Computed values

Task: estimate the HSE06 result for the (001) surface of CuNiSbS3 (space group P212121) (12.1 Å film).
Answer: surface energy 0.2 J m-2

Task: estimate the HSE06 result for the (110) surface of Nb5W3 (space group P4/mmm) (11.4 Å film) (remark: doubtful: it includes the strain energy of another functional's geometry).
Answer: surface energy 2.8 J m-2

Q: What does vdW-DF3-opt1 give for the (010) surface plane of Ti₃Mo₅ (space group C2/m, No. 12) (11.2 Å thick layer) (remark: doubtful: it includes the strain energy of another functional's geometry)?
A: The surface energy is 2.6 J m-2.

Q: What does HISS give for the (001) surface plane of cryolite-type Na₃ScF₆ (16.2 Å thick layer) (remark: doubtful: it includes the strain energy of another functional's geometry)?
A: The surface energy is 0.4 J m-2.

Task: estimate the MACE-MPA-0 (machine-learned potential) result for the (110) surface plane of Sr₂SnO₄ (space group Cmce, No. 64) (13.0 Å thick layer).
Answer: surface energy 1.1 J m-2

Task: estimate the r²SCAN+D3(BJ) result for the (100) surface plane of Zn₂SnGeAs₄ (space group I4̄, No. 82) (14.4 Å thick layer).
Answer: surface energy 1.0 J m-2

Task: estimate the r²SCAN+rVV10 result for the (100) surface of YRu2GeSi (space group I4mm) (8.3 Å film) (remark: doubtful: it includes the strain energy of another functional's geometry).
Answer: surface energy 2.5 J m-2

Task: estimate the r²SCAN+SOC result for the (001) surface plane of Ba₂SnTe₃ (space group C2/c, No. 15) (4.5 Å thick layer) (remark: doubtful: it includes the strain energy of another functional's geometry).
Answer: surface energy 0.4 J m-2

Task: estimate the SOGGA result for the (100) surface of Mg2HgZn2Se5 (space group I-4m2) (6.2 Å film) (remark: doubtful: it includes the strain energy of another functional's geometry).
Answer: surface energy 0.4 J m-2

Q: What does HSE06 give for the (100) surface of Sr2GdO4 (space group Pbam) (9.2 Å film) (remark: doubtful: it includes the strain energy of another functional's geometry)?
A: The surface energy is 1.3 J m-2.

Task: estimate the HSE06 result for the (001) surface plane of LaCoGe₂ (space group Cmcm, No. 63) (8.4 Å thick layer) (remark: doubtful: it includes the strain energy of another functional's geometry).
Answer: surface energy 1.3 J m-2

Task: estimate the WC result for the (110) surface of TiVAl2 (space group P4/mmm) (9.6 Å film) (remark: doubtful: it includes the strain energy of another functional's geometry).
Answer: surface energy 1.9 J m-2

Q: What does r²SCAN+SOC give for the (100) surface plane of ordered Hf₀.₅Zr₀.₅Zn₂ (space group Immm, No. 71) (8.5 Å thick layer)?
A: The surface energy is 1.9 J m-2.

Q: What does r²SCAN give for the (112̄0) surface plane of In₄GaAsSb₄ (space group R3m, No. 160) (4.5 Å thick layer)?
A: The surface energy is 0.4 J m-2.

Task: estimate the HSE06 result for the (101̄0) surface plane of Nb₂CoAl₃ (space group P6₃/mmc, No. 194) (13.3 Å thick layer) (remark: doubtful: it includes the strain energy of another functional's geometry).
Answer: surface energy 2.1 J m-2

Task: estimate the LDA result for the (11-20) surface of Fe6Co (space group R-3) (15.7 Å film) (remark: doubtful: it includes the strain energy of another functional's geometry).
Answer: surface energy 3.7 J m-2

Q: What does optB88-vdW give for the (001) surface plane of La₃IrPt (space group C2/m, No. 12) (9.4 Å thick layer) (remark: doubtful: it includes the strain energy of another functional's geometry)?
A: The surface energy is 0.8 J m-2.

Task: estimate the r²SCAN+D3(BJ)-ATM result for the (110) surface plane of CsZnInP₂ (space group C2/m, No. 12) (11.9 Å thick layer).
Answer: surface energy 0.6 J m-2

Q: What does r²SCAN+D3(BJ) give for the (100) surface plane of Mg₂Ga₂Al₃ (space group C2/m, No. 12) (9.5 Å thick layer) (remark: doubtful: it includes the strain energy of another functional's geometry)?
A: The surface energy is 0.9 J m-2.

Task: estimate the PBEsol result for the (111) surface plane of RhNi₃ (space group Pm3̄m, No. 221) (8.2 Å thick layer).
Answer: surface energy 2.2 J m-2

Task: estimate the r²SCAN+D3(BJ)-ATM result for the (111) surface of Nb2Ru6B (space group Fm-3m) (9.1 Å film).
Answer: surface energy 3.1 J m-2

Task: estimate the r²SCAN result for the (001) surface of Ti3Cu2O (space group P4132) (6.6 Å film).
Answer: surface energy 2.2 J m-2

Q: What does BLYP give for the (112̄0) surface plane of wurtzite CdO (14.5 Å thick layer) (remark: doubtful: it includes the strain energy of another functional's geometry)?
A: The surface energy is 0.7 J m-2.
In experiments on CdO (Fm-3m), the mean surface energy is 0.5 J/m² (rough surface enthalpy from heat of dissolution of powder, heat of solution calorimetry).

Q: What does MACE-MPA-0+D3(BJ) (machine-learned potential) give for the (100) surface plane of ordered In₀.₈Al₀.₂As (space group I4̄, No. 82) (14.2 Å thick layer)?
A: The surface energy is 0.9 J m-2.

Task: estimate the BEEF-vdW result for the (100) surface of Ba3Al2Ge2 (space group Immm) (10.8 Å film) (remark: doubtful: it includes the strain energy of another functional's geometry).
Answer: surface energy 0.8 J m-2

Q: What does PBEsol give for the (010) surface plane of WAs₂ (space group C2/m, No. 12) (9.9 Å thick layer)?
A: The surface energy is 1.6 J m-2.

Q: What does r²SCAN+SOC give for the (001) surface plane of Nb₂W (space group I4/mmm, No. 139) (14.6 Å thick layer)?
A: The surface energy is 2.6 J m-2.

Q: What does vdW-DF give for the (100) surface of SrZn2Al5 (space group Immm) (10.4 Å film) (remark: doubtful: it includes the strain energy of another functional's geometry)?
A: The surface energy is 0.7 J m-2.

Task: estimate the HSE06 result for the (010) surface of Sr2Cu (space group Pnma) (8.6 Å film) (remark: doubtful: it includes the strain energy of another functional's geometry).
Answer: surface energy 0.5 J m-2

Q: What does PET-OMat-S (machine-learned potential) give for the (110) surface of ScZr5Ru4 (space group P4/mmm) (9.2 Å film)?
A: The surface energy is 1.6 J m-2.

Task: estimate the HSE06 result for the (112̄0) surface plane of Co₃Zn (space group R3̄m, No. 166) (7.5 Å thick layer) (remark: doubtful: it includes the strain energy of another functional's geometry).
Answer: surface energy 1.7 J m-2

Q: What does MS-B86bl give for the (100) surface plane of TiAu₄ (space group I4/m, No. 87) (12.9 Å thick layer) (remark: doubtful: it includes the strain energy of another functional's geometry)?
A: The surface energy is 1.7 J m-2.